1. Ga1 Mg1 N1 O1 (space group Pca2₁): r²SCAN static k value 8